Calculated properties

B$_{5}$PAs$_{3}$Sb in R3m, -1% biaxial strain in the (0001) plane by HSE -> calculated smallest direct gap 2.415 eV
Cr$_{2}$Pd$_{2}$AgAu$_{3}$ in Fmmm by r²SCAN -> lattice constant a 7.935 Å, lattice constant b 8.074 Å, lattice constant c 8.075 Å, density 13.04 g/cm³, mean distance to the nearest neighbour 2.830 Å
BeMgO$_{2}$ in I$\bar{4}$2d by DFT-LDA -> shear modulus (Hill average) 71.60 GPa, Young's modulus (Hill average) 188.1 GPa, elastic constant C11 274.1 GPa, elastic constant C12 127.1 GPa, elastic constant C13 151.3 GPa
Y$_{2}$V$_{2}$O$_{7}$ in Fd$\bar{3}$m, at 6 GPa by r²SCAN -> volume 11.1 Å³/atom
elemental iron in Fm$\bar{3}$m, +1.5% uniaxial strain along [111] by HSE (remark: doubtful) -> net moment 2.79 μB/atom; vs observed: unstrained Fe (phase not stated): saturation moment per atom 2.2 μB (300 K, bulk value)
ordered Si$_{1.5}$Ge$_{0.5}$C in C222, at 9 GPa by DFT-LDA -> density of states within about 0.4 eV of the Fermi level 0.108 states/eV per atom
lithium aluminium oxide in Aem2 by MACE-MPA-0 (machine-learned potential) -> energy of formation -2.76 eV/atom; vs observed: LiAlO2 (phase not stated): formation enthalpy -1189.6 kJ/mol (298 K)
CaCo$_{7}$O$_{12}$ in Im$\bar{3}$ by GGA-PBEsol (remark: not the ground state; doubtful) -> density of states within about 0.4 eV of the Fermi level 0.702 states/eV per atom, spin polarisation near the Fermi level -41.59 %, largest spin moment on one atom 1.509 μB
MgAg$_{2}$SnTe$_{4}$ in Aem2 by GGA-PBEsol -> energy of formation -0.26 eV/atom
ZnMnF6 in P312 by vdW-DF-cx -> largest spin moment on one atom 2.654 μB
C10H6Cl2N2S2 in P-1, at 2 GPa by r2SCAN+rVV10 -> mean electron mass 0.79 m_e
RbCdCl$_{2}$Br in P4/mmm, on the lattice of CsCdCl2Br by r²SCAN -> elastic constant C33 55.27 GPa, elastic constant C44 10.76 GPa, Poisson's ratio (Hill average) 0.297, longitudinal speed of sound in a polycrystal 3.594 km/s, transverse speed of sound in a polycrystal 1.929 km/s, elastic Debye temperature 204.7 K